Within r2SCAN+rVV10, the reaction C-H* + RuO4 → C-(RuO4·H)* at a full inhibitor layer of octylphosphonic acid (bound by OctPO3H2 + OH* → PC8H18O3* + H2O; 0.7 per nm²) on methylated amorphous SiO2 as a model for SiOCH, with 2.8 Si–CH3 nm⁻² and 1.4 OH nm⁻² (cell footprint 1.45 nm²) (remark: an unconfirmed saddle; one patch of a glass that a learned potential made; the slab may have a lower form) is found to have a QTAIM charge of the reacting C atom at the transition state of -0.79 e and a QTAIM charge of the reacting H atom at the transition state of 0.44 e.